Computed values

GGA-PBEsol predicts that Li2HgPbTe4 (I-42m, #121) has an enthalpy of formation of -0.37 eV atom⁻¹.
GGA-PBEsol predicts that TaRu2Sb (P4/mmm, #123) has an enthalpy of formation of -0.06 eV atom⁻¹.
r²SCAN gives InAlS2 (C2/c) (remark: without LO-TO splitting) a highest phonon wavenumber at q = 0 (without LO–TO splitting) of 507 cm⁻¹.
rev-vdW-DF2 gives alpha-PbO2-type SnO2 (Pbcn) (+1.8% shear strain between [010] and [100]) an E_strain of 1.282 meV atom⁻¹ and a shear stress of 1.823 GPa.